| compound | space group | system | theory | remark | result |
|---|---|---|---|---|---|
| PtNiGe2 (010) | Pmn2_1 | 5.6 Å thick | DFT-PBE | - | mean distance to the nearest neighbour 2.387 Å; distance between the film's outermost nuclei 5.169 Å; shortest distance between two atoms 2.301 Å |
| ordered CoGe0.5Si0.5 (001) | P2_1 | 13.6 Å thick | DFT-PBE | - | mean distance to the nearest neighbour 2.312 Å; distance between the film's outermost nuclei 12.95 Å; shortest distance between two atoms 2.220 Å |
| beta-ZrSi | Cmcm | (010) surface, 5.0 Å film | DFT-PBE | - | mean distance to the nearest neighbour 2.674 Å; distance between the film's outermost nuclei 2.405 Å; shortest distance between two atoms 2.674 Å |
| SnGeSe2 | Pmc21 | sheet, 1 layer | rev-vdW-DF2 | - | mean distance to the nearest neighbour 2.625 Å; height between the outermost atoms 2.703 Å; lattice constant a 4.091 Å; lattice constant b 4.396 Å |
| monoclinic dilithium carbonate (001) | - | 8.7 Å thick | DFT-PBE | - | mean distance to the nearest neighbour 1.495 Å; distance between the film's outermost nuclei 6.217 Å; shortest distance between two atoms 1.288 Å |
| TaNbN (11-20) | P3m1 | 7.7 Å thick | DFT-PBEsol | - | mean distance to the nearest neighbour 2.083 Å; distance between the film's outermost nuclei 6.183 Å; shortest distance between two atoms 2.008 Å |
| zincblende indium monobismuthide (110) | - | 11.8 Å thick | DFT-PBEsol | - | mean distance to the nearest neighbour 2.891 Å; distance between the film's outermost nuclei 10.06 Å; shortest distance between two atoms 2.872 Å |
| TiPdSi2 (100) | Pmn2_1 | 3.9 Å thick | DFT-PBE | - | mean distance to the nearest neighbour 2.484 Å; distance between the film's outermost nuclei 2.362 Å; shortest distance between two atoms 2.469 Å |
| ordered AlAs0.2Sb0.8 (11-20) | R3m | 6.4 Å thick | DFT-PBEsol | - | mean distance to the nearest neighbour 2.603 Å; distance between the film's outermost nuclei 4.925 Å; shortest distance between two atoms 2.432 Å |
| In2BiTe3 | - | (10-10) surface slab, ≈8-Å-thick layer, film plane {211} in the underlying cubic frame, outermost In exchanged for Sc | DFT-PBEsol | - | mean distance to the nearest neighbour 2.878 Å; height between the outermost atoms 5.990 Å; distance from a replaced site to the nearest atom of the rest of the film 2.760 Å |
| bcc indium metal (001) | - | 7.4 Å thick | DFT-r2SCAN | - | mean distance to the nearest neighbour 3.219 Å; distance between the film's outermost nuclei 5.443 Å; shortest distance between two atoms 3.216 Å |
| Ta2WMo2 (100) | C2/m | 19.6 Å thick | DFT-PBE | - | mean distance to the nearest neighbour 2.697 Å; distance between the film's outermost nuclei 17.97 Å; shortest distance between two atoms 2.559 Å |
| CrFeBr6 | R3 | two-dimensional (2D) nanosheet, thickness 1 layer | rev-vdW-DF2 | not the ground state | mean distance to the nearest neighbour 2.508 Å; height between the outermost atoms 2.910 Å; lattice constant a 6.370 Å |
| sodium iron arsenide (NaFeAs) | P4/nmm | (100) surface, 5.8 Å thick | DFT-PBEsol | doubtful | mean distance to the nearest neighbour 2.496 Å; distance between the film's outermost nuclei 4.813 Å; shortest distance between two atoms 2.246 Å |
| Pt3Au2Ag (010) | Amm2 | 5.5 Å thick | DFT-PBEsol | - | mean distance to the nearest neighbour 2.646 Å; distance between the film's outermost nuclei 6.386 Å; shortest distance between two atoms 2.549 Å |
| IrCo2 | Immm | (100) surface, 6.4 Å film | DFT-PBEsol | doubtful | mean distance to the nearest neighbour 2.411 Å; distance between the film's outermost nuclei 4.990 Å; shortest distance between two atoms 2.384 Å |
| GeSi4C (010) | Imm2 | 7.2 Å thick | DFT-PBEsol | - | mean distance to the nearest neighbour 2.124 Å; distance between the film's outermost nuclei 6.263 Å; shortest distance between two atoms 1.856 Å |
| Bi2Sb2SeTe5 | Pm | two-dimensional (2D) nanosheet, 3-layer | PBE+D3(BJ) | - | mean distance to the nearest neighbour 3.030 Å; height between the outermost atoms 27.51 Å; mean spacing of the layers 10.03 Å |
| Sc3InAlN5 (110) | I4mm | 6.7 Å thick | DFT-PBEsol | - | mean distance to the nearest neighbour 2.111 Å; distance between the film's outermost nuclei 4.662 Å; shortest distance between two atoms 1.931 Å |
| Al3N2As (11-20) | P3m1 | 4.9 Å thick | DFT-PBEsol | - | mean distance to the nearest neighbour 1.952 Å; distance between the film's outermost nuclei 4.636 Å; shortest distance between two atoms 1.819 Å |
| tetragonal strontium titanium trioxide (100) | I4/mcm | 8.2 Å thick | DFT-PBEsol | - | mean distance to the nearest neighbour 1.991 Å; distance between the film's outermost nuclei 7.502 Å; shortest distance between two atoms 1.753 Å |
| MgCd2S3 (010) | Imm2 | 6.1 Å thick | DFT-r2SCAN | - | mean distance to the nearest neighbour 2.456 Å; distance between the film's outermost nuclei 4.209 Å; shortest distance between two atoms 2.454 Å |
| NbNiSi | F-43m | (110) surface, 10.0 Å film | DFT-PBE | - | mean distance to the nearest neighbour 2.399 Å; distance between the film's outermost nuclei 8.193 Å; shortest distance between two atoms 2.331 Å |
| ScGeBiTe4 | R3m | two-dimensional (2D) nanosheet, thickness 1 layer | rev-vdW-DF2 | - | mean distance to the nearest neighbour 2.963 Å; height between the outermost atoms 10.72 Å; lattice constant a 4.247 Å |